We ran r2SCAN+rVV10 on (C<sub>4</sub>H<sub>3</sub>O<sub>2</sub>N<sub>2</sub>F)(C<sub>2</sub>H<sub>3</sub>OF<sub>3</sub>) (P2<sub>1</sub>) and found that its bulk modulus is 17 GPa.
We ran r2SCAN on Cu<sub>4</sub>MnSe<sub>4</sub> (I-42m) and found that its bulk modulus is 68 GPa.
When Na<sub>2</sub>MgGeTe<sub>4</sub> (I-42m) is calculated with r2SCAN, the bulk modulus is 22 GPa.
When MgCr<sub>2</sub>Se<sub>4</sub> (C2/m) is calculated with r2SCAN, the bulk modulus is 61 GPa.
We ran r2SCAN+rVV10 on SrSn<sub>3</sub>Se<sub>4</sub> (R-3m) and found that its bulk modulus is 53 GPa.
When Tc<sub>2</sub>MnSi (Fm-3m) is calculated with r2SCAN, the bulk modulus is 263 GPa.
We ran r2SCAN+rVV10 on Rb<sub>2</sub>In<sub>2</sub>As<sub>2</sub>O (C2/m) and found that its bulk modulus is 32 GPa.
We ran r2SCAN on TaPd<sub>9</sub>Sn<sub>2</sub> (P4/mmm) and found that its bulk modulus is 180 GPa.
We ran r2SCAN on LaAuAl3 (I4mm) and found that its bulk modulus is 92 GPa.
When Cr8O21 (P-1) is calculated with r2SCAN, the bulk modulus is 30 GPa.
We ran r2SCAN on TiTaSi4 (Amm2) and found that its bulk modulus is 151 GPa.
When Li<sub>2</sub>CuSn<sub>2</sub> (I4<sub>1</sub>/amd) is calculated with r2SCAN+rVV10, the bulk modulus is 56 GPa.